Relaxed structures from a DFT study of Al(CH3) adsorbed on Al-terminated γ-TiAl(110) precovered with 15.3 Al per nm²

They can include metastable forms and reference structures, such as a clean host or a free molecule. Learned potentials proposed many of the starting structures, and made any amorphous part.

A slab (Al70CH3Ti36), relaxed in rev-vdW-DF2 with the first 48 atoms held:
110
Lattice="12.1905 0 0 -4.0635 11.2331 0 0 0 27.5" pbc="T T F"
Al 0 1.404 6
Al 4.064 1.404 6
Al 8.127 1.404 6
Al 0 4.212 6
Al 4.064 4.212 6
Al 8.127 4.212 6
Al 0 7.021 6
Al 4.064 7.021 6
Al 8.127 7.021 6
Al 0 9.829 6
Al 4.064 9.829 6
Al 8.127 9.829 6
Ti 2.032 0 7.404
Ti 6.095 0 7.404
Ti 10.159 0 7.404
Ti 2.032 2.808 7.404
Ti 6.095 2.808 7.404
Ti 10.159 2.808 7.404
Ti -2.032 5.617 7.404
Ti 2.032 5.617 7.404
Ti 6.095 5.617 7.404
Ti -2.032 8.425 7.404
Ti 2.032 8.425 7.404
Ti 6.095 8.425 7.404
Al 0 1.404 8.808
Al 4.064 1.404 8.808
Al 8.127 1.404 8.808
Al 0 4.212 8.808
Al 4.064 4.212 8.808
Al 8.127 4.212 8.808
Al 0 7.021 8.808
Al 4.064 7.021 8.808
Al 8.127 7.021 8.808
Al 0 9.829 8.808
Al 4.064 9.829 8.808
Al 8.127 9.829 8.808
Ti 2.032 0 10.212
Ti 6.095 0 10.212
Ti 10.159 0 10.212
Ti 2.032 2.808 10.212
Ti 6.095 2.808 10.212
Ti 10.159 2.808 10.212
Ti -2.032 5.617 10.212
Ti 2.032 5.617 10.212
Ti 6.095 5.617 10.212
Ti -2.032 8.425 10.212
Ti 2.032 8.425 10.212
Ti 6.095 8.425 10.212
Al -0.004 1.409 11.619
Al 4.069 1.403 11.619
Al 8.125 1.4 11.625
Al -0.004 4.217 11.616
Al 4.068 4.212 11.614
Al 8.126 4.217 11.622
Al -0.009 7.022 11.621
Al 4.069 7.016 11.616
Al 8.13 7.028 11.617
Al 0 9.829 11.624
Al 4.065 9.825 11.618
Al 8.126 9.833 11.625
Ti 2.033 0.016 12.998
Ti 10.137 0.014 13.023
Ti 2.037 2.816 12.979
Ti 6.105 2.809 13
Ti 10.143 2.821 12.996
Ti 2.034 5.616 13.008
Ti 6.115 5.615 13.021
Ti 10.138 5.622 13.014
Ti -2.047 8.438 13.031
Ti 2.028 8.407 12.994
Ti 6.115 8.418 13.004
Ti 2.05 11.231 13.026
Al -0.003 1.421 14.384
Al 4.066 1.406 14.386
Al 8.126 1.403 14.443
Al 0.003 4.205 14.386
Al 4.061 4.189 14.389
Al -0.024 7.002 14.419
Al 4.078 6.99 14.4
Al 8.138 7.007 14.44
Al 0.012 9.848 14.421
Al 4.07 9.804 14.385
Al 8.107 9.87 14.432
Al 8.129 4.202 14.455
Al 2.028 0.01 15.827
Al 2.031 2.781 15.825
Al 6.066 2.768 15.836
Al 10.193 2.799 15.824
Al 2.029 5.547 15.846
Al 6.095 5.533 15.846
Al -2.022 5.594 15.848
Al 2.01 8.352 15.797
Al 6.121 8.376 15.816
Al 10.118 0.007 15.889
Al -2.03 8.453 15.874
Al 2.075 11.22 15.908
Al 4.069 9.607 17.244
Al -0.012 1.438 17.297
Al 4.068 1.38 17.307
Al -0.009 4.204 17.317
Al 4.076 4.152 17.302
Al 4.062 6.91 17.319
Al 0.018 7.006 17.33
Al -0.005 9.82 17.329
Al 8.129 9.936 17.31
Al 8.131 7.223 17.368
H 8.094 5.072 18.829
C 8.101 6.153 19.035
H 7.204 6.402 19.624
H 8.987 6.384 19.647

A slab (Al70CH3Ti36), relaxed in rev-vdW-DF2 with the first 48 atoms held:
110
Lattice="12.1905 0 0 -4.0635 11.2331 0 0 0 27.5" pbc="T T F"
Al 0 1.404 6
Al 4.064 1.404 6
Al 8.127 1.404 6
Al 0 4.212 6
Al 4.064 4.212 6
Al 8.127 4.212 6
Al 0 7.021 6
Al 4.064 7.021 6
Al 8.127 7.021 6
Al 0 9.829 6
Al 4.064 9.829 6
Al 8.127 9.829 6
Ti 2.032 0 7.404
Ti 6.095 0 7.404
Ti 10.159 0 7.404
Ti 2.032 2.808 7.404
Ti 6.095 2.808 7.404
Ti 10.159 2.808 7.404
Ti -2.032 5.617 7.404
Ti 2.032 5.617 7.404
Ti 6.095 5.617 7.404
Ti -2.032 8.425 7.404
Ti 2.032 8.425 7.404
Ti 6.095 8.425 7.404
Al 0 1.404 8.808
Al 4.064 1.404 8.808
Al 8.127 1.404 8.808
Al 0 4.212 8.808
Al 4.064 4.212 8.808
Al 8.127 4.212 8.808
Al 0 7.021 8.808
Al 4.064 7.021 8.808
Al 8.127 7.021 8.808
Al 0 9.829 8.808
Al 4.064 9.829 8.808
Al 8.127 9.829 8.808
Ti 2.032 0 10.212
Ti 6.095 0 10.212
Ti 10.159 0 10.212
Ti 2.032 2.808 10.212
Ti 6.095 2.808 10.212
Ti 10.159 2.808 10.212
Ti -2.032 5.617 10.212
Ti 2.032 5.617 10.212
Ti 6.095 5.617 10.212
Ti -2.032 8.425 10.212
Ti 2.032 8.425 10.212
Ti 6.095 8.425 10.212
Al -0.002 1.407 11.614
Al 4.068 1.394 11.624
Al 8.12 1.399 11.621
Al -0.002 4.216 11.611
Al 4.067 4.208 11.611
Al 8.126 4.213 11.616
Al -0.004 7.028 11.62
Al 4.067 7.017 11.615
Al 8.133 7.026 11.62
Al 0 9.832 11.638
Al 4.061 9.822 11.62
Al 8.129 9.837 11.621
Ti 2.017 0.01 13.023
Ti 10.139 0.014 12.991
Ti 2.037 2.813 12.981
Ti 6.102 2.804 13.006
Ti 10.139 2.821 12.992
Ti 2.026 5.612 12.984
Ti 6.118 5.605 12.999
Ti 10.149 5.62 12.998
Ti -2.047 8.441 13.031
Ti 2.039 8.413 13.022
Ti 6.117 8.415 12.988
Ti 2.06 11.218 13.049
Al -0.005 1.44 14.375
Al 4.062 1.406 14.398
Al 8.117 1.409 14.435
Al 0.003 4.223 14.38
Al 4.052 4.193 14.381
Al -0.008 7.018 14.399
Al 4.064 6.985 14.366
Al 8.148 7.013 14.424
Al 4.095 9.795 14.415
Al 8.092 9.864 14.446
Al 8.132 4.21 14.46
Al -0.002 9.829 14.46
Al 6.116 8.363 15.736
Al 10.131 0.091 15.8
Al 2.024 2.805 15.82
Al 6.062 2.774 15.847
Al 10.183 2.888 15.815
Al 6.078 5.517 15.821
Al 2.02 5.573 15.812
Al -2.004 5.657 15.839
Al 2.002 0.032 15.865
Al 6.135 0.019 15.927
Al -2.087 8.434 15.911
Al 2.076 8.385 15.851
Al 4.094 6.907 17.21
Al 4.058 1.395 17.311
Al -0.048 1.509 17.278
Al 0.004 4.245 17.308
Al 4.05 4.172 17.301
Al -0.01 7.028 17.308
Al -0.01 9.826 17.337
Al 4.149 9.799 17.288
Al 7.98 10.027 17.343
Al 6.137 8.496 18.493
H 7.021 6.377 19.651
C 6.435 7.243 19.997
H 5.496 6.873 20.431
H 7.011 7.754 20.785

A slab (Al70CH3Ti36), relaxed in rev-vdW-DF2 with the first 48 atoms held:
110
Lattice="12.1905 0 0 -4.0635 11.2331 0 0 0 27.5" pbc="T T F"
Al 0 1.404 6
Al 4.064 1.404 6
Al 8.127 1.404 6
Al 0 4.212 6
Al 4.064 4.212 6
Al 8.127 4.212 6
Al 0 7.021 6
Al 4.064 7.021 6
Al 8.127 7.021 6
Al 0 9.829 6
Al 4.064 9.829 6
Al 8.127 9.829 6
Ti 2.032 0 7.404
Ti 6.095 0 7.404
Ti 10.159 0 7.404
Ti 2.032 2.808 7.404
Ti 6.095 2.808 7.404
Ti 10.159 2.808 7.404
Ti -2.032 5.617 7.404
Ti 2.032 5.617 7.404
Ti 6.095 5.617 7.404
Ti -2.032 8.425 7.404
Ti 2.032 8.425 7.404
Ti 6.095 8.425 7.404
Al 0 1.404 8.808
Al 4.064 1.404 8.808
Al 8.127 1.404 8.808
Al 0 4.212 8.808
Al 4.064 4.212 8.808
Al 8.127 4.212 8.808
Al 0 7.021 8.808
Al 4.064 7.021 8.808
Al 8.127 7.021 8.808
Al 0 9.829 8.808
Al 4.064 9.829 8.808
Al 8.127 9.829 8.808
Ti 2.032 0 10.212
Ti 6.095 0 10.212
Ti 10.159 0 10.212
Ti 2.032 2.808 10.212
Ti 6.095 2.808 10.212
Ti 10.159 2.808 10.212
Ti -2.032 5.617 10.212
Ti 2.032 5.617 10.212
Ti 6.095 5.617 10.212
Ti -2.032 8.425 10.212
Ti 2.032 8.425 10.212
Ti 6.095 8.425 10.212
Al -0.006 1.409 11.616
Al 4.072 1.402 11.621
Al 8.124 1.397 11.616
Al -0.004 4.213 11.614
Al 4.068 4.208 11.616
Al 8.128 4.207 11.622
Al -0.006 7.022 11.618
Al 4.067 7.015 11.619
Al 8.129 7.024 11.625
Al 0 9.828 11.623
Al 4.065 9.825 11.625
Al 8.126 9.833 11.618
Ti 2.036 0.017 12.994
Ti 10.14 0.007 13.004
Ti 2.029 2.809 13.008
Ti 6.115 2.802 13.013
Ti 10.14 2.809 13.022
Ti 2.026 5.609 12.979
Ti 6.111 5.604 12.996
Ti 10.149 5.615 13
Ti -2.05 8.427 13.026
Ti 2.031 8.409 12.998
Ti 6.117 8.41 13.023
Ti 2.047 11.22 13.031
Al -0.014 1.435 14.401
Al 4.088 1.422 14.419
Al 8.115 1.418 14.44
Al 0.002 4.235 14.39
Al 4.061 4.219 14.386
Al -0.003 7.018 14.387
Al 4.066 7.004 14.384
Al 8.128 7.021 14.443
Al -0.012 9.809 14.421
Al 4.084 9.788 14.432
Al 8.121 9.854 14.384
Al 8.125 4.223 14.455
Al 2.055 0.073 15.798
Al 10.133 0.051 15.816
Al 6.086 2.829 15.847
Al 2.035 2.877 15.846
Al 10.158 2.893 15.848
Al 2.032 5.643 15.825
Al 6.061 5.625 15.824
Al -2.003 5.658 15.836
Al 2.035 8.413 15.827
Al -2.074 8.438 15.908
Al 6.136 8.418 15.889
Al 2.03 11.203 15.873
Al 8.121 10.052 17.244
Al 4.047 1.417 17.33
Al 0.002 1.516 17.319
Al 4.073 4.219 17.316
Al -0.012 4.272 17.302
Al -0.004 7.045 17.307
Al 4.075 6.985 17.297
Al 4.062 9.719 17.31
Al 0.005 9.837 17.329
Al 8.122 1.199 17.366
H 8.15 3.344 18.837
C 8.142 2.262 19.038
H 7.25 2.027 19.64
H 9.034 2.011 19.633
